Within r2SCAN with half a core hole, an O atom (neighbours Ga at 1.86 Å (which has 4 O), Zn at 2.02 Å (3 O), Zn at 2.03 Å (5 O), Zn at 2.15 Å (4 O); 2.67 Å from the defect) at an O vacancy (charge 0; the missing O was bonded to 1 Ga and 3 Zn; nearest metals Zn at 1.5 Å, Ga at 1.7 Å, Zn at 2.2 Å, Zn at 2.2 Å and Zn at 3.3 Å) in gallium zinc oxide (amorphous, 1 Ga per 2 Zn) (1 eV broadening, energy scale calibrated to ZnO's measured peak) (remark: not checked against measurements; a learned potential made the glass) is found to have a peak cross-section of the O K-edge absorption (1st of 2 peaks) of 1.13 Mb and a peak cross-section of the O K-edge absorption (2nd of 2 peaks) of 1.04 Mb.
An O atom (neighbours Ga at 1.85 Å (which has 4 O), Ga at 1.86 Å (4 O), In at 2.11 Å (5 O)) in amorphous In-Ga oxide (In:Ga = 1:2) (defect-free, quenched sample 8, 1 eV broadening, energy scale calibrated to ZnO's measured peak) was studied in r2SCAN with half a core hole (remark: not checked against measurements; a learned potential made the glass), where its peak cross-section of the O K-edge absorption (1st of 4 peaks) equals 1.05 Mb, its peak cross-section of the O K-edge absorption (2nd of 4 peaks) equals 1.54 Mb, its peak cross-section of the O K-edge absorption (3rd of 4 peaks) equals 0.59 Mb and its peak cross-section of the O K-edge absorption (4th of 4 peaks) equals 0.46 Mb.
An O atom (neighbours Zn at 1.93 Å (which has 3 O), Zn at 2.02 Å (4 O), In at 2.10 Å (5 O), In at 2.25 Å (6 O); 2.25 Å from the defect) at an O vacancy (charge +2; the missing O was bonded to 1 In and 3 Zn; nearest metals Zn at 1.9 Å, Zn at 2.1 Å, In at 2.6 Å, Zn at 2.9 Å and Ga at 3.3 Å) in amorphous InGaZnO4 (cooled at 270 K/ps) (1 eV broadening, energy scale calibrated to ZnO's measured peak) was studied in r2SCAN with a full core hole (remark: not checked against measurements; a learned potential made the glass; includes a lasting rearrangement of the glass), where its peak cross-section of the O K-edge absorption (1st of 3 peaks) equals 1.09 Mb, its peak cross-section of the O K-edge absorption (2nd of 3 peaks) equals 0.83 Mb and its peak cross-section of the O K-edge absorption (3rd of 3 peaks) equals 0.44 Mb.
An O atom (neighbours Ga at 1.83 Å (which has 4 O), Ga at 1.84 Å (4 O), Zn at 1.96 Å (4 O)) in gallium zinc oxide (amorphous, 1 Ga per 5 Zn) (defect-free, quenched sample 4, 1 eV broadening, energy scale calibrated to ZnO's measured peak) was studied in r2SCAN with a full core hole (remark: not checked against measurements; a learned potential made the glass), where its peak cross-section of the O K-edge absorption (1st of 3 peaks) equals 0.72 Mb, its peak cross-section of the O K-edge absorption (2nd of 3 peaks) equals 1.37 Mb and its peak cross-section of the O K-edge absorption (3rd of 3 peaks) equals 0.53 Mb.
An O atom (neighbours Ga at 1.85 Å (which has 3 O), Zn at 1.95 Å (4 O), In at 2.06 Å (6 O); 3.23 Å from the defect) at an O vacancy (charge 0; the missing O was bonded to 3 Ga; nearest metals Ga at 1.4 Å, Ga at 1.6 Å, Ga at 2.1 Å, Ga at 2.8 Å and Ga at 3.4 Å) in In-Ga-Zn oxide (amorphous, 1:4:1 metal atomic ratio) (1 eV broadening, energy scale calibrated to ZnO's measured peak) was studied in LAK with a full core hole on r2SCAN geometries (remark: not checked against measurements; a learned potential made the glass), where its peak cross-section of the O K-edge absorption (1st of 3 peaks) equals 0.93 Mb, its peak cross-section of the O K-edge absorption (2nd of 3 peaks) equals 0.58 Mb and its peak cross-section of the O K-edge absorption (3rd of 3 peaks) equals 0.54 Mb.
Within r2SCAN with a full core hole, an O atom (neighbours Ga at 1.86 Å (which has 4 O), Zn at 2.15 Å (5 O), In at 2.19 Å (5 O), In at 2.23 Å (6 O); 3.33 Å from the defect) at an O vacancy (charge 0; the missing O was bonded to 2 In and 2 Ga; nearest metals Ga at 1.7 Å, In at 1.9 Å, Ga at 2.6 Å, In at 2.7 Å and Ga at 3.6 Å) in In-Ga-Zn oxide (amorphous, 2:3:1 metal atomic ratio) (1 eV broadening, energy scale calibrated to ZnO's measured peak) (remark: not checked against measurements; a learned potential made the glass) is found to have a peak cross-section of the O K-edge absorption (1st of 4 peaks) of 0.96 Mb, a peak cross-section of the O K-edge absorption (2nd of 4 peaks) of 0.94 Mb, a peak cross-section of the O K-edge absorption (3rd of 4 peaks) of 0.62 Mb and a peak cross-section of the O K-edge absorption (4th of 4 peaks) of 0.41 Mb.
Within LAK with a full core hole on r2SCAN geometries, an O atom (neighbours Zn at 1.87 Å (which has 4 O), Zn at 1.91 Å (4 O), Zn at 1.92 Å (4 O)) in In-Ga-Zn oxide (amorphous, 1:3:6 metal atomic ratio) (defect-free, quenched sample 7, 1 eV broadening, energy scale calibrated to ZnO's measured peak) (remark: not checked against measurements; a learned potential made the glass) is found to have a peak cross-section of the O K-edge absorption (1st of 6 peaks) of 0.79 Mb, a peak cross-section of the O K-edge absorption (2nd of 6 peaks) of 0.82 Mb, a peak cross-section of the O K-edge absorption (3rd of 6 peaks) of 0.89 Mb, a peak cross-section of the O K-edge absorption (4th of 6 peaks) of 0.49 Mb, a peak cross-section of the O K-edge absorption (5th of 6 peaks) of 0.42 Mb and a peak cross-section of the O K-edge absorption (6th of 6 peaks) of 0.43 Mb.
The mean spectrum of 8 random O atoms in gallium zinc oxide (amorphous, 2 Ga per 1 Zn) (defect-free, quenched sample 6, 1 eV broadening, energy scale calibrated to ZnO's measured peak) was studied in r2SCAN with half a core hole (remark: not checked against measurements; a learned potential made the glass), where its peak cross-section of the O K-edge absorption (the only peak) equals 1.07 Mb.
An O atom (neighbours Zn at 1.98 Å (which has 4 O), In at 2.05 Å (6 O), In at 2.13 Å (5 O)) in amorphous In-Ga-Zn oxide (In:Ga:Zn = 4:1:1) (defect-free, quenched sample 5, 1 eV broadening, energy scale calibrated to ZnO's measured peak) was studied in r2SCAN with half a core hole (remark: not checked against measurements; a learned potential made the glass), where its peak cross-section of the O K-edge absorption (1st of 3 peaks) equals 0.85 Mb, its peak cross-section of the O K-edge absorption (2nd of 3 peaks) equals 1.02 Mb and its peak cross-section of the O K-edge absorption (3rd of 3 peaks) equals 0.57 Mb.
An O atom (of a hydroxyl; neighbours Zn at 2.03 Å (which has 3 O), In at 2.23 Å (6 O); H at 0.985 Å; 0.98 Å from the defect) at interstitial H (charge +1; as a hydroxyl; nearest metals Zn at 2.4 Å, In at 2.6 Å, Zn at 2.8 Å, Ga at 3.2 Å and Ga at 3.4 Å) in amorphous In-Ga-Zn oxide (In:Ga:Zn = 3:2:1) (1 eV broadening, energy scale calibrated to ZnO's measured peak) was studied in LAK with a full core hole on r2SCAN geometries (remark: not checked against measurements; a learned potential made the glass), where its peak cross-section of the O K-edge absorption (1st of 3 peaks) equals 0.91 Mb, its peak cross-section of the O K-edge absorption (2nd of 3 peaks) equals 1.07 Mb and its peak cross-section of the O K-edge absorption (3rd of 3 peaks) equals 0.38 Mb.
Within r2SCAN with a full core hole, an O atom (neighbours Ga at 1.81 Å (which has 4 O), In at 2.07 Å (6 O), In at 2.17 Å (5 O)) in indium gallium oxide (amorphous, 1 In per 1 Ga) (defect-free, quenched sample 5, 1 eV broadening, energy scale calibrated to ZnO's measured peak) (remark: not checked against measurements; a learned potential made the glass) is found to have a peak cross-section of the O K-edge absorption (1st of 4 peaks) of 0.84 Mb, a peak cross-section of the O K-edge absorption (2nd of 4 peaks) of 0.89 Mb, a peak cross-section of the O K-edge absorption (3rd of 4 peaks) of 0.65 Mb and a peak cross-section of the O K-edge absorption (4th of 4 peaks) of 0.58 Mb.
An O atom (neighbours Zn at 1.91 Å (which has 4 O), Zn at 1.98 Å (5 O), In at 2.07 Å (6 O), Zn at 2.12 Å (5 O)) in indium zinc oxide (amorphous, 1 In per 2 Zn) (defect-free, quenched sample 2, 1 eV broadening, energy scale calibrated to ZnO's measured peak) was studied in r2SCAN with half a core hole (remark: not checked against measurements; a learned potential made the glass), where its peak cross-section of the O K-edge absorption (1st of 3 peaks) equals 0.74 Mb, its peak cross-section of the O K-edge absorption (2nd of 3 peaks) equals 1.13 Mb and its peak cross-section of the O K-edge absorption (3rd of 3 peaks) equals 1.01 Mb.